PBE gives MgAgCu (space group Imma) (remark: doubtful: the cell isn't fully relaxed) a density of states within about 0.2 eV of the Fermi level of 0.391 states/eV per atom.
r2SCAN predicts that Co₂IrSi₆ (space group #164) (at p = 5 GPa) has a density of states within about 0.2 eV of the Fermi level of 0.287 states/eV per atom.
LAK gives FeSb₂Sc₃Y₃ (space group #38) a density of states within about 0.2 eV of the Fermi level of 0.868 states/eV per atom.
r2SCAN predicts that δ-tungsten mononitride (space group #187) (uniaxial [11-20] strain of +1.5%) has a density of states within about 0.2 eV of the Fermi level of 0.491 states/eV per atom, a mean Fermi velocity of 7.272 10⁵ m/s, an energy relative to the unstrained cell of 3.684 meV/atom and a uniaxial stress, positive in tension of 7.942 GPa.
PBE predicts that CoHf₂Ir₃Si₄ (space group #21) has a density of states within about 0.2 eV of the Fermi level of 0.421 states/eV per atom.
PBEsol predicts that Hf₇Sr (space group #25) ((001) plane strained biaxially by +1.5%) has a density of states within about 0.2 eV of the Fermi level of 0.881 states/eV per atom, an energy relative to the unstrained cell of 5.296 meV/atom and a mean in-plane stress, positive in tension of 2.526 GPa.
PBE gives AlCu₃FePd₃ (space group #115) ((001) plane strained biaxially by +2.4%) a density of states within about 0.2 eV of the Fermi level of 0.668 states/eV per atom, a spin polarisation near the Fermi level of -62.70 % and a largest spin moment on one atom of 3.046 μB.
BLYP gives HfMoN₂ (space group #187) ((0001) plane strained biaxially by -1%) a density of states within about 0.2 eV of the Fermi level of 0.631 states/eV per atom.
r2SCAN predicts that Al₃CuPt (space group #156) ((0001) plane strained biaxially by +2%) has a density of states within about 0.2 eV of the Fermi level of 0.172 states/eV per atom and a mean in-plane stress, positive in tension of 5.481 GPa.
PBEsol predicts that Pt4GeSn (space group P-6m2) has a density of states within about 0.2 eV of the Fermi level of 0.529 states/eV per atom.
vdW-DF-cx gives Pb₃Y (space group #221) (remark: doubtful) a density of states within about 0.2 eV of the Fermi level of 0.544 states/eV per atom and a mean Fermi velocity of 6.025 10⁵ m/s.
r2SCAN predicts that C₂ScTa (space group #166) has a density of states within about 0.2 eV of the Fermi level of 0.123 states/eV per atom.
LDA gives 1T-tantalum(IV) selenide ((0001) plane strained biaxially by +2%) a density of states within about 0.2 eV of the Fermi level of 0.529 states/eV per atom, a mean Fermi velocity of 5.215 10⁵ m/s, an energy relative to the unstrained cell of 8.361 meV/atom and a mean in-plane stress, positive in tension of 3.263 GPa.
PBEsol gives NbO₄Zr (space group #115) a density of states within about 0.2 eV of the Fermi level of 0.635 states/eV per atom.
r2SCAN gives NbO₆Sr₂Ti (space group #123) ((001) plane strained biaxially by +4.5%) a density of states within about 0.2 eV of the Fermi level of 0.243 states/eV per atom, an energy relative to the unstrained cell of 57.34 meV/atom and a mean in-plane stress, positive in tension of 14.60 GPa.
LDA predicts that Nb₂O₃Se (space group #156) ((0001) plane strained biaxially by -3%) has a density of states within about 0.2 eV of the Fermi level of 1.095 states/eV per atom.